Computed values

Crystal	Symmetry	System	Theory	E_f (unrelaxed) [eV]	Change in net magnetic moment [μB]
Cd8Te7Se	#216	neutral Cd monovacancy, lattice site 16e, (x, y, z) = (0.13, 0.13, 0.13), at the Cd-rich chemical potential	r2SCAN+rVV10	3.24	0.0